Computed values

When La2Sc3Si4 (Pnma) is calculated with r2SCAN meta-GGA, the ΔH_f is -0.84 eV per atom.
When tetragonal AgBaGeMg2 (I4mm, No. 107) is calculated with r2SCAN meta-GGA, the unscreened Drude ħω_p is 3.92 eV, the smallest eigenvalue of the unscreened plasma frequency tensor is 3.73 eV, the lowest bulk plasmon energy is 10.20 eV, the solar absorptance α_s (opaque) is 48 %, the visible light transmittance of a 10 nm film is 22 % and the hyperbolic bandwidth is 0.00 eV.
We ran r2SCAN meta-GGA on tetragonal AlCaGe2Pd (I-4m2, No. 119) and found that its density of states at the Fermi level is 0.21 per eV per atom.
We ran r2SCAN meta-GGA on tetragonal Cr2Ir3Zn (P4/mmm, No. 123) and found that its average Bader charge of Cr is 1.01 e, its average Bader charge of Ir is -0.84 e and its average Bader charge of Zn is 0.50 e.
We ran r2SCAN meta-GGA on tetragonal Rh2ScY (P4/mmm, No. 123) and found that its V_zz(Rh) is 0.98 ×10²¹ V/m² and its asymmetry parameter η of the Rh EFG tensor is 0.00.
We ran r2SCAN meta-GGA on trigonal CsO8TlW2 (P-3m1, No. 164) and found that its V_zz(W) is 3.77 ×10²¹ V/m² and its asymmetry parameter η of the W EFG tensor is 0.00.
When BaHg(SeO4)2 (R-3) is calculated with r2SCAN shifted to the HSE06 gap, the E_onset (direct absorption, α = 1/μm) is 4.94 eV, the calculated absorption onset relative to the band gap is 0.97 eV, the E_onset (direct absorption, α = 10/μm) is 5.37 eV, the optical absorption coefficient for vertical transitions at a wavelength of 589 nm is 0.00 per μm and the ideal solar cell efficiency for a 0.5 μm thick absorber with direct absorption only is 0.0 %.
We ran r2SCAN meta-GGA on tetragonal C4ZnZr8 (I4/m, No. 87) and found that its PDOS(E_F) of zirconium 4d orbitals per eV per atom of Zr is 0.73, its PDOS(E_F) of zinc 3d orbitals per eV per atom of Zn is 0.012 and its PDOS(E_F) of carbon 2p orbitals per eV per atom of C is 0.091.
When triclinic C9H9Br3N2O3 (P-1, No. 2) is calculated with r2SCAN meta-GGA, the r²SCAN energy gap without spin-orbit interaction is 3.50 eV.
We ran r2SCAN+rVV10 shifted to the HSE06 gap on C38H34N6 (P-1) and found that its 589 nm refractive index along an indicatrix axis inclined at 24° to a is 1.75, its refractive index at 589 nm in a direction 23° from the b axis is 2.09 and its index of refraction at 589 nm for light polarized 39° from the c-axis is 4.75.
When Y6NiIr (Pmc21) is calculated with r2SCAN meta-GGA, the maximum ρλ over the transport axes is 55.1 ×10⁻¹⁶ Ω m² and the current spin polarization is 3 %.
We ran r2SCAN meta-GGA on monoclinic CeLi2PmSe4 (P2/m, No. 10) and found that its average electron effective mass is 0.59 m₀.
We ran r2SCAN meta-GGA on Y6SiSe3S2 (C2/m) and found that its C11 is 148 GPa, its C12 is 42.3 GPa, its C13 is 57.9 GPa, its C22 is 147 GPa, its C23 is 58.4 GPa and its C33 is 131 GPa.
When hexagonal Laves phase Fe2Hf is calculated with r2SCAN meta-GGA, the ε_2^inter(0.5 eV) is 30, the ε_2^inter(0.75 eV) is 47, the ε_2^inter(1 eV) is 37, the ε_2^inter(1.25 eV) is 33, the ε_2^inter(1.5 eV) is 34 and the ε_2^inter(2 eV) is 30.
When trigonal Au6GaY2 (P-3m1, No. 164) is calculated with r2SCAN meta-GGA, the gallium 4p occupation number per atom is 2.7 and the DOS-weighted average of E − E_F over occupied Ga 4p states is -3.66 eV.
When orthorhombic Ag14GaMg (Amm2, No. 38) is calculated with r2SCAN meta-GGA, the plasma frequency is 6.66 eV, the root mean square (RMS) electron velocity on the Fermi surface is 10.2 ×10⁵ m/s, the product of resistivity and mean free path is 12.4 ×10⁻¹⁶ Ω m², the lowest Drude plasma frequency is 6.48 eV, the ω_p,max is 6.86 eV and the best-axis ρλ is 11.8 ×10⁻¹⁶ Ω m².